DFT results

r²SCAN+rVV10 gives an isolated slab with 3 metal-atom layers built from bulk ferroelectric Pca21 Hf0.5Zr0.5O2 in the (001) orientation (polarization along c, alternating Hf and Zr planes, 1 F⁻ adsorbed on the positive surface and as many O replaced by F on the negative surface per 26 Å² cell) (remark: not checked against measurements) an effective coordination number in cation layer 1 (counted from the polarization's positive face) of 5.4, an effective coordination number in cation layer 2 (counted from the polarization's positive face) of 6.7 and an effective coordination number in cation layer 3 (counted from the polarization's positive face) of 5.7.